Simulation summary

* bare W(110) versus amorphous SiO2 with 4.1 OH per nm², initial uptake of (ethylcyclopentadienyl)(pyrrolyl)ruthenium with no inhibitor, precursor at 10 Pa: transition-state theory on rev-vdW-DF2//r2SCAN+rVV10 (no better than guessing on published processes) (remark: this method missed its lab check on sticking probabilities; first steps on ideal surfaces, not a film's selectivity; one patch of a glass that a learned potential made; the slab has a lower form; this approach missed its lab check on selectivity; uptake on SiO2 is rough; uptake on W(110) may be too high) log10 of the ratio of the uptake rate on W(110) to that on SiO2 at 250 °C 5.6, log10 of the ratio of the uptake rate on W(110) to that on SiO2 at 350 °C 4.8